The reaction Ni(THF)* + THF(g) → Ni(THF)2* at the added Ni atom (originally bonded to 4 Cl) on NiCl2(10-14) with one added NiCl2 unit (1.44 nm² cell) was studied in HSE06-D3(BJ)//r2SCAN+rVV10 (remark: not checked against measurements), where its reaction energy for uptake of the ligand equals -1.07 eV.